First-principles data

- Sr2IrZn [R3m], Zr substituting for Sr (site 1 of 2), 1 in 14: HSE (remark: doubtful: it includes the strain energy of another functional's geometry) substitution energy E_sub 0.29 eV
- tetragonal InPd₂Y₂ [P4/mbm, no. 127], cadmium-for-palladium substitution (Cd(Pd)), 1 out of 12: HSE substitution energy E_sub 1.64 eV